DFT results

transition-state theory on optB88-vdW//r2SCAN+rVV10 run on methylated amorphous SiO₂ as a model for SiOCH, with 2.8 Si–CH₃ nm⁻² and 1.4 OH nm⁻², reaction Ru(dmbd)(CO)3 → Ru(dmbd)(CO)2* + CO (Ru(dmbd)(CO)3 = tricarbonyl(2,3-dimethylbutadiene)ruthenium) at a full inhibitor layer of (dimethylamino)trimethylsilane (bound by SiMe3(NMe2) + H* → SiC3H9* + C2H7N; 0.7 per nm²), 1.45 nm² cell, gas at 10 Pa (remark: not checked against measurements; a product has no bond to the surface, and might desorb; from a constrained structure, not a true saddle; one patch of a glass that a learned potential made; the slab may have a lower form; with estimated vibrations) finished: log10 of the reverse rate constant in s⁻¹ (250 °C) = 9.4
r²SCAN run on an extra Al atom in amorphous Ti42C17N41, relaxed from the largest voids, mean over sites (remark: this method missed its lab check; a learned potential made the glass; some hops end in hardly any well; single hops understate the barrier to diffusion) finished: barrier of the easiest single hop = 1.38 eV, solution energy at the easiest hop's saddle (against bulk Al) = 0.54 eV
optB88-vdW//r2SCAN+rVV10 run on amorphous TiO2 with 4.1 OH per nm², reaction O-H* + MoCl5 → O-MoCl4* + HCl at a full inhibitor layer of butanethiol (bound by BuSH + OH* → C4H9S* + H2O; 2.7 per nm²), less one molecule per cell,, 1.46 nm² cell (remark: not checked against measurements; one patch of a glass that a learned potential made; other bonds change too; the separated products may be too high) finished: reaction energy (from the separated reactants to the separated products) = -1.27 eV
GGA-PBEsol run on 180° domain wall of (010) orientation in Hf₀.₅Zr₀.₅O₂ in its polar orthorhombic Pca2_1 structure, with the tetragonal pattern kept and the polar layers shifted by half a cell, cations ordered in planes that alternate along c, at -2% biaxial strain across the polar axis (remark: not checked against measurements) finished: wall energy = 352.1 mJ/m², barrier for the whole wall to move one step (with oxygen staying in its cation tetrahedron) = 71.0 mJ/m², change in polarization across the wall (with oxygen staying in its cation tetrahedron) = 121.3 μC/cm²
transition-state theory on optB88-vdW//r2SCAN+rVV10 run on a-Si₃N₄ with 4.3 NH₂/nm² and 4.3 NH/nm², reaction [C2H3O2]* + Ru(dmbd)(CO)3 → [C2H3O2]Ru(dmbd)(CO)2* + CO (Ru(dmbd)(CO)3 = tricarbonyl(2,3-dimethylbutadiene)ruthenium) at a full inhibitor layer of acetic acid (bound by AcOH + NH2* → C2H3O2* + NH3; 4.3 per nm²), 1.16 nm² cell, gas at 10 Pa (remark: not checked against measurements; a spectator ligand has slipped on or left its metal; from a constrained structure, not a true saddle; its edge-sharing tetrahedra may be unusually reactive; one patch of a glass that a learned potential made; the slab has a lower form; the true top may be higher; with estimated vibrations) finished: log10 of the net rate per site in s⁻¹, ignoring competing reactions (150 °C) = -16.3, log10 of the net rate per site in s⁻¹, ignoring competing reactions (250 °C) = -13.9, log10 of the net rate per site in s⁻¹, ignoring competing reactions (350 °C) = -12.2
rev-vdW-DF2 run on AlF₃ on Mo(321) (remark: this method missed its lab check on binding energies) finished: harmonic free energy of adsorption at 10 Pa (200 °C) = -1.41 eV, harmonic free energy of adsorption at 10 Pa (300 °C) = -1.17 eV, harmonic free energy of adsorption at 10 Pa (400 °C) = -0.92 eV
r2SCAN-D4//ωB97X-D3(BJ) run on gaseous MnCp2 (remark: a ground state's spin is unsure) finished: energy of the doublet relative to the sextet = -11.2 kJ/mol
HSE run on monoclinic P21/c Hf₀.₅Zr₀.₅O₂ co-doped with Y (12.5%) and W (6.25%) on the cation sublattice, stress-free, one quasi-random Hf13Zr13Y4W2O64 cell (remark: not checked against measurements) finished: shortest edge of the pseudocubic cell = 5.168 Å, middle edge of the pseudocubic cell = 5.200 Å, longest edge of the pseudocubic cell = 5.344 Å
r2SCAN+rVV10 run on amorphous HfO2 with 6.7 OH per nm², reaction MoO2Cl2 → MoO2Cl* + Cl* at a full inhibitor layer of butylphosphonic acid (bound by BuPO3H2 + OH* → PC4H10O3* + H2O; 3.3 per nm²), 1.19 nm² cell (remark: not checked against measurements; one patch of a glass that a learned potential made) finished: reaction energy (from the separated reactants to the adsorbed products) = -0.85 eV
ωB97M-V//ωB97X-D3(BJ) run on gas-phase dissociative electron attachment e⁻ + ZnEt(OSiMe3) → Zn(OSiMe3) + C2H5⁻ (remark: not checked against measurements) finished: thermochemical threshold energy at 0 K = 3.26 eV
RPBE ΔSCF on r2SCAN+rVV10 geometries run on clean TiN(100), C atom (bonded to O and Mo; one of 5 alike) of intact adsorbed Mo(CO)6, coverage 0.86 per nm² (remark: not checked against measurements; a charge-transfer final state, so the main line may lie higher) finished: core-level C 1s binding-energy shift (relative to C bonded to O and Mo in gaseous hexacarbonylmolybdenum, after adding the adsorbate-free surface's work function) = -4.11 eV
HSE06 ΔSCF on r2SCAN geometries run on amorphous InGaZnO4, Ga atom (neighbours O at 1.84, 1.84 and 1.94 Å; H at 1.54 Å; nearest metal Ga at 3.04 Å; 1.54 Å from the defect) at an O vacancy holding two H (charge 0; as two H on metals; the missing O was bonded to 2 In and 1 Ga; nearest metals In at 2.0 Å, Ga at 2.0 Å, In at 2.9 Å, Ga at 3.6 Å and Ga at 3.9 Å) (remark: not checked against measurements; a learned potential made the glass; includes a lasting rearrangement of the glass) finished: core-level Ga 2p binding-energy shift (relative to its element's mean in the defect-free film) = -0.33 eV
r2SCAN+rVV10 run on H-free amorphous silicon oxycarbide with 9 at.% C (Si₄₂C₁₀O₆₄ model), one N2 molecule, at one cell's lowest site, centred 3.45 Å from the nearest atom of the undisturbed glass, closest contact N to O 3.27 Å, at rest (remark: the glass is a bond-switching model; for the intact gas, which may also react with the glass) finished: Bader charge of the molecule = 0.00 e, bond length in the molecule = 1.112 Å, largest displacement of an atom of the glass = 0.01 Å, strain energy of the glass = 0.00 eV
r2SCAN+rVV10 run on In in place of Al at the 180° domain wall on (21-30) in wurtzite AlN, an IDB* with a kink every 2½ cells, whose step moves those kinks, charge 0, one defect per 82 Å² of wall finished: shortest bond of In (at its best place at the wall) = 2.09 Å, Bader charge of In (at its best place at the wall) = 1.56 e, shortest bond of In (in its preferred domain) = 2.09 Å, Bader charge of In (in its preferred domain) = 1.56 e
r2SCAN + a Boltzmann size-effect model run on D022 Al₃Nb, (100) top surface, current in that plane and perpendicular to [010], single crystal with fully diffuse surfaces, D022 structure (remark: not checked against measurements; its bulk resistivity comes from a calculation that missed its lab check) finished: square-wire resistivity at 295 K (5 nm wide) = 115 μΩ cm, square-wire resistivity at 295 K (10 nm wide) = 73.4 μΩ cm, square-wire resistivity at 295 K (20 nm wide) = 49.8 μΩ cm
HSE run on substitutional SH on the Se site in a freestanding 2H-WSe₂ monolayer (remark: not checked against measurements) finished: formation energy when neutral (from α-S, H2 gas and solid Se) = 1.10 eV
r²SCAN run on cubic W [No. 229], under a constant hydrostatic tension of 2 GPa, in tension along [100], other stresses relaxed, stress and strain counted from the hydrostatic state finished: distance between the W-W neighbours that the load stretches most (at 0% tensile strain) = 3.174 Å, distance between the W-W neighbours that the load stretches most (at 1% tensile strain) = 3.205 Å, distance between the W-W neighbours that the load stretches most (at 2.5% tensile strain) = 3.253 Å, distance between the W-W neighbours that the load stretches most (at 5% tensile strain) = 3.332 Å, distance between the W-W neighbours that the load stretches most (at 7.5% tensile strain) = 3.412 Å, distance between the W-W neighbours that the load stretches most (at 10% tensile strain) = 3.491 Å
DD-RSH-CAM run on zinc-blende CdS [F-43m], Zn on Cd's site (remark: a charge may not be stable; a further charge may be stable) finished: highest stable charge = 2 e, lowest stable charge = 0.00 e
r2SCAN+rVV10 run on polar orthorhombic (Pca21) HfO2 with Yb on 6.25% of the cation sites and compensating vacancies on 1.56% of the O sites, stress-free, one quasi-random Hf30Yb2O63 cell (remark: not checked against measurements) finished: lattice constant a = 5.240 Å, lattice constant b = 5.030 Å, lattice constant c = 5.069 Å
rev-vdW-DF2 run on chd (1,3-cyclohexadiene) adsorbed on Ir(111), 1.61 nm² cell, chd: 1,3-cyclohexadiene finished: work function (0.6 per nm²) = 4.99 eV, mean Bader charge per adsorbate (0.6 per nm²) = -0.05 e, work function (1.2 per nm²) = 4.47 eV, mean Bader charge per adsorbate (1.2 per nm²) = -0.12 e, work function (1.9 per nm²) = 4.09 eV, mean Bader charge per adsorbate (1.9 per nm²) = -0.17 e
HSE06 on r2SCAN+rVV10 geometries run on anatase cell of 12 TiO₂ units in which beryllium replaces 1 of the titanium atoms and 1 oxygen atom is missing, lowest arrangement found, stress-free, space group Cm (remark: not checked against measurements) finished: theoretical band gap = 4.2 eV
ωB97M-V//ωB97X-D3(BJ) run on the gas-phase protolysis SiH3N(CH3)2 + HCl → SiH2ClN(CH3)2 + H2 (remark: this method missed its lab check on activation energies) finished: activation enthalpy at 298 K (from separated reactants, singlet path) = 111.3 kJ/mol
rev-vdW-DF2 run on the reaction CHCC* → CH* + C2* on Ru(0001) finished: C-C distance in the transition state (breaking bond) = 2.40 Å, magnitude of the transition state's imaginary frequency (rigid slab) = 201 cm-1, net Bader charge on the adsorbate in the transition state = -1.25 e, zero-point correction to the forward barrier = -0.05 eV
RPBE//r2SCAN+rVV10 run on Si(100) 2×1 with each dimer OH-capped on one atom and H-capped on the other, the OH-capped atoms all on the same side of the row, etch step (*Si)2(*SiH)Si(OH) + H2O(g) → (*Si)(*SiH)Si(OH)2 + *SiH (H2O breaking the Si-Si back bond), 1.18 nm² cell (remark: not checked against measurements) finished: adsorption energy before reaction (negative if bound) = -0.28 eV, reaction energy (from the separated reactants to the product) = 0.08 eV
RPBE run on Bi at the Σ7 (321)[-111] symmetric tilt grain boundary in fcc Au, one solute atom per 0.95 nm² (remark: only its sign in r2SCAN was checked against measurements; the fracture surfaces are metastable) finished: Rice-Wang change in the work of separation per solute atom (negative if embrittling) (solute at its most stable site on either fracture surface) = -0.72 eV
r²SCAN run on Co segregated at the Σ5 (210)[001] symmetric tilt grain boundary in fcc Cu, substituting for Cu 1.7 Å from the boundary plane, one solute atom per 0.86 nm² (remark: this method missed its lab check) finished: segregation energy from a substitutional site in bulk Cu (negative if bound) = -0.01 eV
r²SCAN run on amorphous GaZnO_x (Ga/Zn = 1/1), O atom (bonded to 1 Ga and 2 Zn; 2.52 Å from the defect) at an O vacancy holding one H (charge +1; as H on metal; the missing O was bonded to 2 Ga and 1 Zn; nearest metals Zn at 1.9 Å, Ga at 2.1 Å, Ga at 2.2 Å, Ga at 3.2 Å and Zn at 3.2 Å) (remark: not checked against measurements; a learned potential made the glass; without the cell's charged background, about 0.2 eV higher per unit of positive charge; with the core hole its sign may differ) finished: initial-state O 1s binding-energy shift (relative to its element's mean in the defect-free film) = -0.19 eV, initial-state O 1s binding-energy shift (relative to the same atom without the defect) = 0.09 eV
PBE0-D3(BJ) on r2SCAN+rVV10 geometries run on hydrogenated amorphous SiC with 42 atomic percent hydrogen (simulated as Si₄₀C₄₄H₆₀), reaction Si-C + H2O → Si-OH + H-C of one molecule with one Si-C bond, at one 1.9 Å bond picked as typical, with the attacked Si bonded to 4 C, and the leaving C to 2 H and 2 Si at angles of 106°, 108° and 109° to the bond (remark: the glass is a bond-switching model) finished: theoretical gap of the cell at Γ (before the molecule comes) = 4.47 eV, theoretical gap of the cell at Γ (with the molecule beside it, before it reacts) = 4.45 eV, theoretical gap of the cell at Γ (at the transition state) = 4.46 eV, theoretical gap of the cell at Γ (in the product) = 4.46 eV
r2SCAN+rVV10 with HSE06 band edges run on 3R-MoS₂, Ge incorporated on the S sublattice, on the 3a site with 3 Mo neighbours at a mean 2.40 Å, in the growth that favours it most, with chemical potentials relative to the elements of -0.18 eV for Ge and -1.4 eV for S (remark: not checked against measurements) finished: formation energy with Fermi level at valence band top (charge +1) = 2.38 eV, formation energy with Fermi level at valence band top (charge -1) = 2.39 eV, formation energy with Fermi level at valence band top (charge -2) = 3.34 eV, formation energy with Fermi level in mid gap = 1.68 eV
r2SCAN with semicore states run on amorphous In-Ga-Zn oxide (In:Ga:Zn = 1:3:2), Ga atom (bonded to 4 O at 1.80 to 1.86 Å), defect-free, quenched sample 2 (remark: such values missed their lab check; a learned potential made the glass) finished: quadrupole coupling C_Q of ⁷¹Ga = -14.8 MHz
ωB97M-V/SMD//B3LYP-D4 run on Si(NH₂)₃–N(CH₃)₂ + H₃O⁺(aq) (Si–N acid hydrolysis, SiCN cluster model), 3 further explicit waters, etchant at 1 mol/L, associative path (remark: this method missed its lab check) finished: electronic energy of the reactant complex relative to the separated reactants = -117.0 kJ/mol, electronic energy of the first transition state relative to the separated reactants (Si-O forms) = -100.1 kJ/mol, electronic energy of the first intermediate relative to the separated reactants (adduct) = -114.6 kJ/mol, electronic energy of the second transition state relative to the separated reactants (3 H transfers) = -95.7 kJ/mol, electronic energy of the second intermediate relative to the separated reactants (adduct) = -186.4 kJ/mol, electronic energy of the third transition state relative to the separated reactants (Si-N breaks and H transfer) = -134.4 kJ/mol
ωB97M-V//ωB97X-D3(BJ) run on gaseous Mo(CO)4(CNMe), name: tetracarbonyl(methyl isocyanide)molybdenum finished: vertical ionization energy = 7.32 eV